Calculated properties

According to r²SCAN+rVV10, Tl4TeO5 (I4/m, No. 87) has a volumetric mass density of 9.51 g/cm³ and a cohesive energy per atom of 3.60 eV/atom. At the r2SCAN meta-GGA level, Li5Cu3S4 (P-43m) shows a volumetric mass density of 3.41 g/cm³, an energy relative to the most stable decomposition products of 25 meV per atom and a cohesive energy per atom of 3.62 eV/atom. At the DFT (HSE06) level, CoFe2TiO6 (R3) (start: HSE06) shows a HSE06 generalized Kohn–Sham gap underlying the G₀W₀ calculation of 2.50 eV. At the r2SCAN meta-GGA level, Ba13Ir2Zn4 (Immm, No. 71) shows a magnetic moment per atom of 0.15 μ_B/atom. At the r2SCAN meta-GGA level, LuHfPt4Sn2 (P63/mmc) shows a formation energy of -0.94 eV/atom. According to r²SCAN+U, NiTeO4 (P-42_1m, No. 113) has a largest atomic magnetic moment of 1.70 Bohr magnetons, a Js of 0.00 T and an E(lowest non-FM order) − E(FM) of -17 meV per magnetic atom. According to GGA-PBE, Cs2AgMnCl6 (I4/mmm) has a volumetric mass density of 3.60 g/cm³, an energy relative to the most stable decomposition products of -12 meV per atom and a cohesive energy per atom of 3.03 eV/atom. At the r²SCAN+U level, CdNi2F7 (P2_1/c, No. 14) shows a theoretical minimum vertical gap between the valence and conduction bands of 0.48 eV. According to r²SCAN+rVV10, CsPd2Br5 (C2/c, No. 15) has a mean atomic volume of 30.1 Å3/atom. At the r2SCAN meta-GGA level, Cs3Li5Mo4O16 (R3, No. 146) shows a volumetric mass density of 3.30 g/cm³, an energy relative to the most stable decomposition products of 25 meV per atom and a cohesive energy per atom of 5.09 eV/atom. According to r2SCAN meta-GGA, Lu4RhCd (F-43m, No. 216) has a volumetric mass density of 10.46 g/cm³, an energy relative to the most stable decomposition products of -15 meV per atom, a cohesive energy per atom of 4.49 eV/atom and a DOS at EF of 0.87 per eV per atom. At the r²SCAN+U+rVV10 level, Mg5Ni2O6(OH)2 (I4/mmm, No. 139) shows a mean atomic volume of 8.7 Å3/atom. According to an optimally tuned hybrid (PBE-based), cubic Cs2TiI6 has a short-range HFX fraction αSR (tuned) of 41.9 % and a quadratic spread of the Wannier function used to tune the functional of 2.68 Å². At the r²SCAN+rVV10 level, anti-Ruddlesden–Popper Ba4As2O shows a volumetric mass density of 5.23 g/cm³, an energy relative to the most stable decomposition products of -28 meV per atom and a cohesive energy per atom of 4.36 eV/atom. According to HSE06 hybrid DFT, Cu5SbS4 (Cmc2_1, No. 36) has a theoretical minimum vertical gap between the valence and conduction bands of 1.16 eV. According to r²SCAN+rVV10, TlSnSbO6 (P-421m) has a theoretical minimum vertical gap between the valence and conduction bands of 0.78 eV.